Computed values

* Ca5Ge2N6 (C2/m), neutral vacancy on the calcium sublattice, site 4h at 0 0.25 0.5, Ca-rich: DFT (r2SCAN) ΔEf without atomic relaxation 6.42 eV, ΔM_tot 2 μ_B
* Al3BC3 (P63cm), carbon self-interstitial, in the growth that favours it most: r2SCAN with HSE06 band edges defect formation energy ΔHD,q (q = -3, EF = EV) 9.74 eV, defect formation energy ΔHD,q (q = -4, EF = EV) 13.24 eV